Compound, Space group, System, Theory, Remark, Result
"OH-containing amorphous SiO₂ (OH/Si molar ratio 1/6, cell composition Si₃₆O₇₅H₆)", -, "reaction Si-OH + HBr → Si-Br + H2O of one molecule with one Si-OH bond, at one 1.61 Å bond picked as typical, with the attacked Si bonded to 4 O, and the leaving O to 1 H and 1 Si at an angle of 125° to the bond, at the transition state", r2SCAN+rVV10, the glass is a bond-switching model; a higher saddle may lie on the way, Si–O distance for the scissile bond (attacked to departing atom) 1.78 angstrom; Si(attacked)–Br(molecule) distance 2.52 angstrom; distance between the Br of the molecule and the transferred H 2.66 angstrom; distance of the transferred hydrogen atom from the leaving oxygen atom 0.98 angstrom
a C dangling bond (backed by three Si) with added F near the interface of Al2O3 on 4H-SiC(0001), -, "1.0 Å into the 4H-SiC from interface 2, the C face, (000-1), of 4H-SiC against Al2O3", TASK, one site in one model; a metastable level in HSE06; a lower structure may be missing; the passivant doesn't stay bonded at the defect; the defect moves or rebonds away from this site; involves a charge that breaks a bond of the interface's own; the carrier is trapped on other atoms nearby; its depth differs with its charge; the same calculation in HSE06 missed its lab check, "ε(-1/-2) − E_VBM, 4H-SiC 0.52 eV"
CO₂* on Si/Ti-terminated Ti₅Si₃(0001), -, -, optB88-vdW//rev-vdW-DF2, the same calculation in rev-vdW-DF2 missed its lab check; the program warned about an electronic state, "Ead (negative = bound) -2.25 eV; energy of formation from H₂O(g), CH₄(g) and H₂(g) -0.38 eV"
hydroxylated m-HfO₂(1̄11) with 2.3 terminal and 2.3 bridging OH groups per nm², -, "gain peak (mostly the symmetric C-H stretch of CH3 bonded to C) in the infrared difference spectrum (after less before, reacting groups only, field normal to the surface, 20 cm-1 line width) of the step O-H* + AlEt3 → O-AlEt2* + C2H6, in-plane cell area of 1.3 nm²", r2SCAN+rVV10, not checked against measurements; the product may have lower forms, "integrated absorption intensity A gained per cell, as for one IR line of equal height 14 km/mol"
lone Zr adatom at a step of V(110) whose edge runs along a close-packed row, -, -, r2SCAN+rVV10, this method missed its lab check on barriers; the search for paths was incomplete, "activation energy for step descent via the exchange mechanism, starting at the upper edge 0.784 eV"
B3-type GaN with cation-site occupancies of 25% Ca and 12.5% Nb, -, "fully relaxed Ga₃₀Ca₁₂Nb₆N₄₈ supercell, one special quasi-random structure", r2SCAN+rVV10, -, volume per cation 26.17 Å³
the reaction Ni(CH2CHCH2)(Cp)* → Ni(CH2CHCH)(Cp)* + H* on Ni/Si-terminated NiSi(111) precovered with 5.2 Cl per nm², -, 1.16 nm² cell, RPBE//rev-vdW-DF2, "the layer rearranges into a higher form than its reference, and a lower one may exist; the search may have missed a lower arrangement of the layer; the barrier may be too low, as DFT didn't follow the whole path; it binds differently on the clean surface", difference in gas-referenced transition-state energy between the covered and clean surfaces (covered − clean) 0.86 eV
(111) surface of iridium with 25% of its fcc hollows occupied by oxygen in a 2×2 superstructure, -, "surface Ir atom (bonded to 9 Ir, and to N of the adsorbate; 1.1 Å below the adsorbate-free surface's top heavy atom) beside intact adsorbed SiH3(NMe2), adsorption density 0.98 nm⁻²", r2SCAN on r2SCAN+rVV10 geometries, "at best metastable, as a reacted form is lower", "ground-state Bader charge of Ir 0.11 e; final-state Bader charge of Ir, including the core-hole charge -0.05 e"
"hydroxylated anatase TiO₂(001), with 4.7 terminal OH per nm²", -, "band of the bend of OH bonded to Ti (mixed with the torsion of OH bonded to Ti; the highest in wavenumber of 4 such; 2 modes per cell), in-plane cell area of 1.3 nm²", r2SCAN+rVV10, the real surface's full reconstruction is left out, assigned motion's contribution to the vibrational band 65 %
the aqueous cleavage of the Si-Ge bond of SiH2(GeH3)-GeH3 (a cluster model of SiGe) by HF, -, "1 further explicit water, etchant at 1 mol/L, associative path", LC-ωPBE-D3(BJ)/SMD//B3LYP-D4, "this method missed its lab check; no saddle was found, so a constrained structure stands in for it; in ωB97M-V/SMD it lies below a neighboring minimum, so is no barrier from that side", G(TS1) − G(separated reactants) for Si–F bond formation with H transfer at 25 °C 144.0 kJ/mol
"wurtzite AlN with Mg and Hf substituting for 25% and 25% of all cations, respectively, and occupying entire [0001] cation columns", -, "Al₂₄Mg₁₂Hf₁₂N₄₈ supercell, zero stress", r2SCAN+rVV10, -, average Born effective charge of N perpendicular to the c axis -2.66 e; average Born effective charge of N along the c axis -2.98 e
zircon (ZrSiO₄), -, "Hᵢ-P_{Si}, charge -2, atom: O with 2 Zr at 1.93 to 2.04 Å, 2.1 Å from the defect", r2SCAN ΔSCF, such values missed their lab check, "change in oxygen 1s binding energy from its perfect-crystal value -2.66 eV; initial-state component of the oxygen 1s XPS chemical shift, referenced to the defect-free host -1.97 eV; screening contribution to the O 1s binding-energy shift with respect to the pristine crystal -0.69 eV"
"indium zinc oxide (amorphous, 1 In per 3 Zn)", -, "O atom (neighbours Zn at 1.89 Å (which has 4 O), In at 2.06 Å (4 O), In at 2.30 Å (6 O), Zn at 2.43 Å (5 O)), defect-free quenched configuration #7, spectral broadening 1 eV, measured ZnO peak used as the energy calibration standard", r2SCAN with half a core hole, not checked against measurements; a learned potential made the glass, "O K-edge XAS peak cross-section (1st of 4 peaks) 1.05 Mb; O K-edge XANES peak height (absolute cross section, 2nd of 4 peaks) 0.87 Mb; O K-edge absorption cross section at the 3rd of 4 peaks 0.56 Mb; cross section at the 4th of 4 maxima in the O K-edge XANES 0.47 Mb"
an O vacancy holding one H in amorphous Ga-Sn-Zn oxide (Ga:Sn:Zn = 1:2:4), -, -, DD-PBE0, a learned potential made the glass; not checked against measurements, "σ(Em,min) over sites, metal-bound H → OH, q = +1 0.69 eV; std. dev. of the lowest single-hop energy barrier over sites, H migration among metal sites, charge state +1 0.84 eV"
2H-AlN, -, "Nᵢ-Nᵢ, charge -1, spin 1/2, about C1 symmetry, nucleus: Al with 4 N at 1.80 to 1.86 Å, 2.58 Å from the atom with the most spin", DD-PBE0 on HSE06 geometries, the isotropic part lacks core polarization, isotropic component of the aluminum-27 hyperfine interaction 27.7 MHz; ²⁷Al anisotropic hyperfine constant b (A∥ = a + 2b) 2.87 MHz
MgCp2 adsorbed on a free monolayer of h-BN, -, "not dissociated, surface concentration 0.74E14 cm-2", RPBE-D3//r2SCAN+rVV10, not checked against measurements, "energy of adsorption, negative when adsorption is favorable -0.35 eV"
parallel bilayer of CdI2-type PbBr2 sliding from AbC AbC to AbC BcA stacking, -, "sites labeled bottom to top, uppercase for anions and lowercase for cations", rev-vdW-DF2, not checked against measurements; sensitive to the choice of valence shells, E_bind in the AbC AbC stacking 10.80 meV Å⁻²; energy barrier for sliding out of AbC AbC stacking 20.72 meV per unit cell; sliding barrier per unit area out of AbC AbC stacking 1.251 meV Å⁻²; sliding barrier relative to AbC BcA stacking 18.85 meV per unit cell; peak sliding shear stress from the AbC AbC stacking configuration 256 MPa
"Ta-terminated θ-TaN(0001) surface, free of adsorbates", -, "etch step CHF3(g) → CF (on 3 Ta) + F (on 1 Ta) + F (on 3 Ta) + H (on 1 Ta), where that H hasn't left its own atom, but only leans on the surface (CHF3 breaking its C-F bond), surface area of 0.89 nm² per cell", r2SCAN+rVV10, "its electronic state is in doubt; the surface is metastable, as it has a lower form", "zero-point correction to the adsorption energy before reaction 0.01 eV; zero-point energy correction to the reaction energy, from separated reactants to product -0.14 eV"
vapor-phase conversion of HfCl₄ to Hf((CH₃)₃CNH)Cl₃ by protonolysis with (CH₃)₃CNH₂ (byproduct HCl), -, -, ωB97M-V//ωB97X-D3(BJ), -, Eckart-barrier tunneling enhancement factor at the highest saddle point at 100 °C 1; Eckart-barrier tunneling enhancement factor at the highest saddle point at 200 °C 1; Eckart-barrier tunneling enhancement factor at the highest saddle point at 300 °C 1; Eckart-barrier tunneling enhancement factor at the highest saddle point at 400 °C 1
the reaction AlH(CH3)2* → Al(CH3)2* + H* on Al-terminated RuAl(100) precovered with 2.5 (EtCp) per nm², -, 1.61 nm² cell, harmonic transition-state theory on RPBE//rev-vdW-DF2, "the layer rearranges into a higher form than its reference, and a lower one may exist; the search may have missed a lower arrangement of the layer", "log10 of the reactive uptake coefficient at 300 °C, excluding site blocking by the layer -22.2"
amorphous In-Ga-Zn-O (In:Ga:Zn = 1:1:4), -, "O atom (bonded to 1 Ga and 3 Zn at 1.83 to 2.46 Å), undefected host, quenched structure no. 6", r²SCAN, such values missed their lab check; a learned potential made the glass, ¹⁷O quadrupolar coupling constant C_Q 4.26 MHz; asymmetry ηQ of the quadrupole coupling tensor 0.30
amorphous In-Ga oxide (In:Ga = 1:1), -, "O atom (bonded to 3 In and 1 Ga; 3.44 Å from the defect) at interstitial H (charge +1; as a hydroxyl; nearest metals Ga at 2.4 Å, Ga at 2.5 Å, In at 2.6 Å, In at 2.6 Å and In at 2.7 Å)", r²SCAN, such values missed their lab check; a learned potential made the glass, ¹⁷O quadrupolar coupling constant C_Q 1.91 MHz; asymmetry ηQ of the quadrupole coupling tensor 0.46
amorphous In-Ga-Zn-O (In:Ga:Zn = 1:2:1), -, "Ga atom (bonded to 5 O; 3.70 Å from the defect) at interstitial H (charge -1; as a hydroxyl; nearest metals Zn at 2.2 Å, Ga at 2.2 Å, In at 2.7 Å, Zn at 2.8 Å and Ga at 3.1 Å)", LAK on r2SCAN geometries, "such values missed their lab check; a learned potential made the glass; metals trap two of the electrons, and in HSE06 such forms are almost never as stable as charge +1", ⁷¹Ga C_Q 19.4 MHz
interfacial As-vacancy–2H complex at the Al₂O₃/GaAs(001) interface with Ga termination, -, "1.7 Å inside GaAs from interface 1, the cation-terminated top GaAs (001) surface capped by Al₂O₃", r²SCAN, one site in one model; a metastable level in HSE06; the passivant doesn't stay bonded at the defect; the defect moves or rebonds away from this site; includes a wider rearrangement of the stack; its depth differs with its charge; the same calculation in HSE06 missed its lab check, "Et − Ev (+3/+2), GaAs 0.17 eV"
diamond-cubic Ge, -, "point defect Bᵢ, q = -1, defect density 1×10²⁰ cm⁻³, without phonon-carrier scattering", HSE06 (partly with r2SCAN force constants) + T-matrix and Boltzmann transport, "the same calculation in r2SCAN missed its lab check on dopants that give free carriers; rough, as its electronic state depends on the k-points", mean phonon scattering rate at 0.5 THz due solely to defect-induced IFC changes 0.14 ns⁻¹; mean phonon scattering rate at 1 THz due solely to defect-induced IFC changes 3.5 ns⁻¹; mean phonon scattering rate at 1.5 THz due solely to defect-induced IFC changes 62 ns⁻¹; mean phonon scattering rate at 2 THz due solely to defect-induced IFC changes 110 ns⁻¹; mean phonon scattering rate at 3 THz due solely to defect-induced IFC changes 82 ns⁻¹; mean phonon scattering rate at 4 THz due solely to defect-induced IFC changes 72 ns⁻¹
α-GaN, -, "V_{Ga}-Sn_{Ga}, lowest-energy configuration for each charge state", DD-r2SCAN, not checked against measurements, "V_rel (q = -1, EF = VBM) 8.0 Å³; Ω_rel for q = -1 with EF at the conduction-band minimum 2.0 Å³; gradient of formation energy against tensile biaxial strain, (001) plane, charge -1, p-type limit (EF at VBM) -168 meV/%; lowest slope of formation energy vs. tensile strain among defect orientations, uniaxial stress along [100], charge -1, Fermi level at the valence band maximum -75 meV/%; strain coefficient of the formation energy (tension positive) for uniaxial loading along [100] with free lateral relaxation, most positive over orientations, charge -1, Fermi level at EV -44 meV/%"
intermetallic CuAl₂, I4/mcm, "Mn-H pair (Mn on Cu's site and interstitial H), θ-type cell of 96 sites, r = 4.38 Å, zero common host neighbours, 2 Al around H", PBEsol on rescaled r2SCAN geometries, not checked against measurements; the functionals find different magnetic states, binding energy of the complex (positive if association is favoured) -0.008 eV
bilayer of H-WSTe (S-W-Te from the bottom) on H-WSTe (Te-W-S from the bottom) with its upper layer shifted 1/6 of the cell's long diagonal from AbA AcA stacking, -, "sites lettered from the bottom, anions in capitals, AbA BaB is at 1/3", r2SCAN+rVV10, not checked against measurements, ΔE_tot w.r.t. AbA BaB stacking 45.57 meV per unit cell; vertical separation between the closest atomic planes of neighboring layers 3.403 angstrom
"gallium zinc oxide (amorphous, 1 Ga per 1 Zn)", -, "Zn atom (bonded to 4 O; 3.93 Å from the defect) at an O vacancy holding one H (charge +1; as H on metal; the missing O was bonded to 1 Ga and 2 Zn; nearest metals Zn at 1.6 Å, Zn at 1.9 Å, Ga at 2.8 Å, Ga at 3.2 Å and Ga at 3.4 Å)", LAK on r2SCAN geometries, such values missed their lab check; a learned potential made the glass; includes a lasting rearrangement of the glass, ⁶⁷Zn C_Q 24.8 MHz
gaseous In(OH)(Me-amd)2, -, "name: bis(N,N'-dimethylacetamidinato)(hydroxo)indium", ωB97M-V//ωB97X-D3(BJ), -, N 2p AO contribution to the ionized MO (vertical ionization) 87 %; H 1s AO contribution to the ionized MO (vertical ionization) 10 %; r.m.s. radius of the orbital that loses an electron on vertical ionisation 1.8 angstrom
"indium zinc oxide (amorphous, 1 In per 2 Zn)", -, "O atom (bonded to 2 In and 2 Zn at 1.99 to 2.16 Å) (the lower in coupling of 2 such), undefected host, quenched structure no. 3", HSE06 on r2SCAN geometries, such values missed their lab check; a learned potential made the glass, ¹⁷O quadrupolar coupling constant C_Q 1.27 MHz
Ge₄Se₃S, P1̄, "point defect Sb_{Se}, alloy with ordered site occupancy, 2i crystallographic site with 3 adjacent germanium atoms, 2.57 Å away on average", r2SCAN+rVV10 with HSE06 band edges, a further charge may be stable; this method missed its lab check, most positive stable charge state 0.00 e; lowest stable defect charge state -1 e